Within r2SCAN+U, Ge2VO6 (space group P42/mnm) (face: (1 0 0)) is found to have an overpotential for the oxygen evolution reaction (OER) of 0.92 V, a reaction free energy of the OH* → O* step of 1.08 eV and a ΔG(*OH) of 0.63 eV.